First-principles data

TiTaCo2 (space group P4/mmm)
functional: r²SCAN
magnetisation: 0.59 T
spin polarisation at Fermi level: 74 %